First-principles data

formula	symmetry	system	method	remark	result
Co3Si	Cmcm	(001)-oriented surface, 10.9 Å slab	HSE06 hybrid DFT	doubtful: the cells may be in different spin or electronic states, so their differences needn't come from the stated change	work function Φ 4.40 eV
Sr2PdGa10	I4/mmm	(101)-oriented surface, 4.3 Å slab	r2SCAN meta-GGA	-	average nearest-neighbour interatomic distance 2.639 Å; slab thickness between the outermost nuclei 3.465 Å; minimum distance between any two atoms 2.510 Å